1. orthorhombic lutetium monosilicide (LuSi) [Cmcm, No. 63], native Lu interstitial (Lu_i): RPBE + transition-state theory with r2SCAN vibrations (remark: the same calculation in r2SCAN missed its lab check on diffusion in compounds; its lowest form is Lu on Si's site plus Si interstitial) log10 of the defect's own diffusion coefficient in cm²/s at 300 °C (along b) -16.4
2. Mo surface vacancy on bcc Mo(321), ideal truncation of the bulk crystal: RPBE + transition-state theory with r2SCAN vibrations (remark: the same calculation in r2SCAN missed its lab check on pure metals' adatoms) log10 of the defect's own diffusion coefficient in cm²/s at 300 °C (along [-111]) -10.5, log10 of the surface mass-transport diffusivity δD in cm³/s at 100 °C (along [-111]) -29.7, log10 of the surface mass-transport diffusivity δD in cm³/s at 300 °C (along [-111]) -22.6, log10 of the surface mass-transport diffusivity δD in cm³/s at 400 °C (along [-111]) -20.7
3. the Zr adatom on Al/Zr-terminated L12 Al3Zr(100), ideal cut, lowest-energy termination: r2SCAN + transition-state theory with an assumed prefactor (remark: this method missed its lab check on pure metals' adatoms; may include the magnetism of the slab's underside; no saddle was resolved above the path's highest minimum; the saddle point is unconfirmed; uses lower magnetic states in which it wasn't relaxed) log10 of the defect's own diffusion coefficient in cm²/s at 300 °C -7.0, log10 of the surface mass-transport diffusivity δD in cm³/s at 100 °C (stoichiometric crystal) -54.9, log10 of the surface mass-transport diffusivity δD in cm³/s at 300 °C (stoichiometric crystal) -39.0, log10 of the surface mass-transport diffusivity δD in cm³/s at 400 °C (stoichiometric crystal) -34.5
4. the Al vacancy on Al-terminated D513 Ni2Al3(10-10), ideal cut, lowest-energy termination: PBEsol + transition-state theory with r2SCAN vibrations (remark: the same calculation in r2SCAN missed its lab check on pure metals' adatoms) log10 of the defect's own diffusion coefficient in cm²/s at 300 °C (across [010]) -18.0, log10 of the surface mass-transport diffusivity δD in cm³/s at 100 °C (across [010], stoichiometric crystal) -47.0, log10 of the surface mass-transport diffusivity δD in cm³/s at 300 °C (across [010], stoichiometric crystal) -33.3, log10 of the surface mass-transport diffusivity δD in cm³/s at 400 °C (across [010], stoichiometric crystal) -29.6